{"formula": "amorphous HfAl₂O₅ network", "case": "reaction Hf-O + NH3 → Hf-NH2 + H-O of one molecule with one Hf-O bond, at one 1.95 Å bond picked for a low transition state, with the attacked Hf bonded to 6 O, and the leaving O to 1 Al and 1 Hf at an angle of 161° to the bond, with the molecule beside it, before it reacts", "xc": "r2SCAN+rVV10", "remark": "a learned potential made the glass; other bonds change too", "Bader charge of the attacked Hf [e]": 2.59, "Bader charge of the leaving O [e]": -1.42, "Bader charge of the molecule's N [e]": -1.56, "Bader charge of the transferred H [e]": 0.54}